Simulation summary

With r2SCAN meta-GGA, we obtain for YZrNi2 [P21/m] a G of 30 GPa and a Young's modulus of 83 GPa.